amorphous In-Ga-Zn oxide (In:Ga:Zn = 1:3:2), O atom (of a hydroxyl; neighbours Ga at 1.88 Å (which has 4 O), In at 2.14 Å (5 O); H at 1.007 Å; 1.01 Å from the defect) at interstitial H (charge +1; as a hydroxyl; nearest metals Ga at 2.4 Å, In at 2.7 Å, In at 2.7 Å, Ga at 3.0 Å and Zn at 3.3 Å)
functional: r²SCAN with a full core hole
remark: such values missed their lab check; a learned potential made the glass
O K-edge NEXAFS onset shift referenced to the same atom without the defect: 1.78 eV
shift in the center of gravity of the O K-edge absorption relative to the same atom without the defect: 1.13 eV

In-Zn-O in the amorphous phase (In:Zn at. ratio 1:5), O atom (neighbours Zn at 2.02 Å (which has 3 O), Zn at 2.05 Å (4 O), Zn at 2.08 Å (4 O), Zn at 2.11 Å (4 O), Zn at 2.17 Å (4 O); 2.75 Å from the defect) at an O vacancy (charge 0; the missing O was bonded to 4 Zn; nearest metals Zn at 1.7 Å, Zn at 1.8 Å, Zn at 1.9 Å, Zn at 2.1 Å and Zn at 3.2 Å)
functional: LAK with a full core hole on r²SCAN geometries
remark: such values missed their lab check; a learned potential made the glass; it may ionize in a larger cell
O K-edge NEXAFS onset shift referenced to the same atom without the defect: -0.35 eV
shift in the center of gravity of the O K-edge absorption relative to the same atom without the defect: -0.07 eV